Task: estimate the DFT-r2SCAN result for InWTi2 in P4/mmm (uniaxially strained by +3% along [110], zero transverse strain).
Answer: wavenumber of the lowest-lying optical phonon at the Brillouin zone centre (negative if imaginary) 110.7 cm^-1

Task: estimate the DFT-r2SCAN result for In2AuBaGe in I4mm (same cell size and shape as BaAuAl2Ge).
Answer: product of resistivity and electron mean free path along the c direction 52.73 10⁻¹⁶ Ω m²

Task: estimate the DFT-PBEsol result for SnScIO6 in P312 (biaxially strained by -1.2% in the (0001) plane).
Answer: wavenumber of the lowest-lying optical phonon at the Brillouin zone centre (negative if imaginary) 74.55 cm^-1

Task: estimate the HSE12s+SOC result for SnHf3O8 in P-43m (remark: without LO-TO splitting).
Answer: top zone-centre optical mode 767 cm^-1

Q: What does WC give for Sn4PbSe5 in I4/m?
A: The calculated energy band gap is 0.00 eV.

Task: estimate the DFT-r2SCAN result for ordered Ga0.25Al0.75Sb in R3m.
Answer: ρ 4.515 g/cm3, average nearest-neighbor distance 2.667 angstrom, a-axis lattice constant 4.362 angstrom, unit-cell parameter c 42.71 angstrom and mean bond length between the Sb site and its 4 nearest neighbours 2.670 angstrom

Task: estimate the r2SCAN+D3(BJ) result for As2Sb2S3 in R-3m (remark: doubtful: it relaxed to a cell whose proportions differ from the given one's by over 8%).
Answer: wavenumber of the lowest-lying optical phonon at the Brillouin zone centre (negative if imaginary) -99.85 cm^-1

Task: estimate the DFT-r2SCAN result for AlSc5YN7 in R3m.
Answer: hole effective mass mh* harmonically averaged over directions 0.408 m_0